DFT results

compound  space group  case  functional  remark  CQ(⁴⁷Ti) [MHz]
rutile TiO₂  P4₂/mnm  substitutional platinum impurity at the titanium site (PtTi), charge -1, spin 1/2, about D2h symmetry, nucleus: Ti with 6 O at 1.88 to 1.99 Å, 3.58 Å from the atom with the most spin, mean of 4 alike  PBEsol on HSE06 geometries  not checked against measurements  -23.1